Calculations on 2H-SiC [P63mc] (started as wurtzite) with SCAN (remark: doubtful: it includes the strain energy of another functional's geometry) yield an energy difference ΔE with respect to the R3m phase of -723.4 meV per atom.